{"compound": "Co6 cluster adsorbed on clean TiN(100)", "system": "lowest-energy structure lying parallel to the surface", "method": "r2SCAN+rVV10", "shortest Co-Co distance within the cluster [Å]": 2.34, "shortest distance to a surface N atom [Å]": 1.90, "net Bader charge on the cluster [e]": -0.07, "net Hirshfeld spin moment on the cluster [μB]": 10.6, "adhesion energy against the free cluster frozen in this shape (positive if bound) [eV]": 9.58}